Within HISS, Ti on Hf's site in HfZrO4 (space group Pc) (net spin 0 μB at charge 0 and 1 μB at charge -1) (remark: the host also self-traps holes; such values missed their lab check) is found to have a spectral width of the emission at T = 0 K (h⁺ capture, initial q = -1) of 0.56 eV. Within HISS, W on Al's site in α-Al2O3 (space group R-3c) (net spin 2 μB at charge +1 and 3 μB at charge 0) (remark: a lower state was found; such values missed their lab check) is found to have a 0 K emission peak width (FWHM) for capture of a CBM electron by the +1 charge state of 0.79 eV and a spectral width of the emission at T = 0 K (h⁺ capture, initial q = 0) of 0.74 eV. Cl on C's site next to interstitial C in 4H-SiC (space group P63mc) (on the hexagonal site of C, net spin 1 μB at charge 0 and 0 μB at charge -1) was studied in DD-r²SCAN (remark: it has rearranged away from the named sites; such values missed their lab check), where its spectral width of the emission at T = 0 K (h⁺ capture, initial q = -1) equals 0.48 eV. Within DD-r²SCAN, a substitutional carbon impurity at the nitrogen site in h-boron nitride (net spin 1 μB at charge 0 and 0 μB at charge -1) (remark: such values missed their lab check) is found to have a 0 K emission peak width (FWHM) for capture of a CBM electron by the 0 charge state of 0.59 eV and a spectral width of the emission at T = 0 K (h⁺ capture, initial q = -1) of 0.60 eV.